Zn replacing B in zinc-blende boron monophosphide (space group F-43m) was studied in DD-RSH-CAM, where its distance from the Zn atom to its nearest neighbour, P (charge +1) equals 2.15 Å, its displacement of the Zn atom from the lattice site (charge +1) equals 0.06 Å, its distance from the Zn atom to its nearest neighbour, P (charge 0) equals 2.16 Å, its displacement of the Zn atom from the lattice site (charge 0) equals 0.05 Å, its distance from the Zn atom to its nearest neighbour, P (charge -1) equals 2.16 Å and its displacement of the Zn atom from the lattice site (charge -1) equals 0.02 Å.
Zn replacing Ga in zinc-blende gallium(III) phosphide (space group F-43m) was studied in r2SCAN meta-GGA, where its distance from the Zn atom to its nearest neighbour, P (charge -1) equals 2.34 Å and its displacement of the Zn atom from the lattice site (charge -1) equals 0.01 Å.